| crystal | space group | case | theory | remark | result |
|---|---|---|---|---|---|
| SrCaRu2O6 | I-42m | -1% uniaxial strain along [100] | SevenNet-0 (machine-learned potential) | - | E(ε) − E(0) 0.418 meV/atom; uniaxial stress σ (positive in tension) -1.089 GPa |
| Sc4AlN5 | R-3m | -1.5% uniaxial strain along [11-20] | DFT-PBE | - | E(ε) − E(0) 2.922 meV/atom; uniaxial stress σ (positive in tension) -5.619 GPa |
| MoSnS4 | - | sheet | DFT-PBE | - | vacuum work function 5.76 eV |
| rhombohedral NbSSe | #160 | -1.6% equibiaxial strain in (0001) | PBE+D3(BJ) | - | theoretical bandgap 0.00 eV |
| hexagonal NiAl3 | #187 | - | PET-OMat-S (machine-learned potential) | - | atomic volume 14.4 A^3/atom |
| orthorhombic ordered MoS1.5Te0.5 | #44 | +1.6% uniaxial deformation along [100] | PBE+D3(BJ) | - | atomic volume 19.4 A^3/atom |
| trigonal In2SbAlAs4 | #156 | with the lattice vectors of In2GaAlAs4 | DFT-PBE | - | density of states within about 0.2 eV of the Fermi energy 0.229 states/eV per atom |
| tetragonal La4InSnSi4 | #83 | with the lattice vectors of La4InSnGe4 | SevenNet-0 (machine-learned potential) | - | elastic constant C44 26.39 GPa |
| tetragonal PbZnSSe | #123 | - | DFT (r2SCAN) | - | formation energy -0.45 eV/atom |
| Ge5SiN8 | I-4 | +1.2% biaxial strain in the (001) plane | DFT-PBEsol | doubtful | harmonic average of the effective mass of holes over crystal directions 1.429 m0 |
| orthorhombic ordered Si0.375Ge0.625 | #25 | +0.75% equibiaxial strain in (100) | DFT (r2SCAN) | - | E(ε) − E(0) 1.288 meV/atom; half-trace of the in-plane stress tensor (compression negative) 1.452 GPa |
| rhombohedral Li2Mn3GaO8 | #166 | pressure: 8 GPa | DFT-PBEsol | - | atomic volume 9.1 A^3/atom |